InGaSSe2, sheet, 2L, parallel orientation, Se eclipsing Se
functional: CHGNet 0.3.0+D3(BJ) (machine-learned potential)
binding energy per unit area between the two layers: 0.248 J m-2

tetragonal ordered Mg0.5Cd0.5Te0.5Se0.5 (P4/mmm, No. 123), 1/1 superlattice
functional: SCAN
ΔE_f: -0.75 eV/atom

monoclinic Ni2GaSnAl (P2/m, No. 10), 1/1 superlattice
functional: r2SCAN
near-Fermi-level density of states (DOS, window half-width ≈ 0.4 eV): 0.235 states/eV per atom

trigonal Ag2SnP2 (P-3m1, No. 164)
functional: WC
calculated band gap: 0.00 eV

Hf2RhAu3 (P4mm)
functional: PBEsol+DMFT
highest long-lived on-site d-electron moment in the paramagnetic (PM) phase: 0.094 μB
largest instantaneous d-shell magnetic moment: 1.189 μB
quasiparticle mass enhancement factor m*/m_b: 1.045

trigonal TiNbC (P3m1, No. 156), 1/1 superlattice
functional: RPA@r²SCAN
ΔE_f: -0.59 eV/atom

trigonal Ni4CuAu (P-3m1, No. 164), 2/2 superlattice
functional: OFR2
near-Fermi-level density of states (DOS, window half-width ≈ 0.4 eV): 1.166 states/eV per atom
spin polarization ratio near the Fermi energy: -62.28 %
largest atomic spin magnetic moment: 0.617 μB

monoclinic Ba2SrMgSe4 (P2/m, No. 10)
functional: MACE-MPA-0 (machine-learned potential)
arithmetic mean of the Voigt and Reuss shear moduli: 21.21 GPa
E_VRH: 54.51 GPa
frequency of the highest optical mode at Γ in the computed cell: 183.6 cm⁻¹
polycrystalline Poisson's ratio ν (Hill average): 0.285
isotropic aggregate V_P: 3.899 km s⁻¹
polycrystalline shear wave velocity: 2.137 km s⁻¹

orthorhombic FeNiCo6Al4 (Pmmm, No. 47), 2/2 superlattice
functional: r2SCAN
remark: doubtful: it includes the strain energy of another functional's geometry
ΔE_f: -0.37 eV/atom

cubic Mo6AlPt (Pm-3, No. 200), 1/1 superlattice
functional: EAM (force field)
arithmetic mean of the Voigt and Reuss shear moduli: 103.4 GPa
E_VRH: 269.9 GPa
frequency of the highest optical mode at Γ in the computed cell: 332.5 cm⁻¹
polycrystalline Poisson's ratio ν (Hill average): 0.305
isotropic aggregate V_P: 6.014 km s⁻¹
polycrystalline shear wave velocity: 3.183 km s⁻¹

tetragonal Nb2Fe (I4/mmm, No. 139)
functional: LDA
B_0: 216 GPa

triclinic Al3Ga3N3P2As (P1, No. 1), 2/2 superlattice
functional: WC
remark: doubtful: it includes the strain energy of another functional's geometry
ΔE_f: -0.59 eV/atom

orthorhombic potassium niobium oxide (KNbO3) (Amm2, No. 38)
functional: LMBJ
remark: doubtful
direction-averaged hole mass m_h (harmonic mean): 1.944 m0

tetragonal ordered Fe2CoSi0.5Ge0.5 (P-4m2, No. 115), 1/1 superlattice
functional: LAK
near-Fermi-level density of states (DOS, window half-width ≈ 0.4 eV): 0.614 states/eV per atom
spin polarization ratio near the Fermi energy: -41.78 %
largest atomic spin magnetic moment: 2.889 μB

monoclinic Mg3Cd3S2Te4 (Cm, No. 8)
functional: PET-OMat-S (machine-learned potential)
ΔE_f: -0.78 eV/atom

InSnCu2 (P-3m1), 2 + 2 superlattice
functional: PET-OMAD-S (machine-learned potential)
cell volume per atom: 18.2 Å³/atom